| crystal | system | functional | remark | net Bader charge on the adsorbate [e] | work function change on adsorption [eV] | highest harmonic wavenumber of the adsorbate [cm-1] |
|---|---|---|---|---|---|---|
| Ru(acac)3 adsorbed on Ru(10-15) precovered with 10.6 B per nm² | 1.69 nm² cell, acac: acetylacetonate | rev-vdW-DF2 | the surface itself rearranges; the program warned about an electronic state; the search may have missed a lower arrangement of the layer | -0.38 | -1.23 | 3109 |
| Ni(CH2CHCH2)2 adsorbed on Ni-terminated δ-Ni2Si(100) (axes b < a < c) precovered with 22.9 Ni per nm² | slab area 1.05 × 10⁻¹⁴ cm² per cell | rev-vdW-DF2 | close to its periodic image, so may depend on the cell's size; an adsorbed state may be short-lived | -0.40 | -0.73 | 3123 |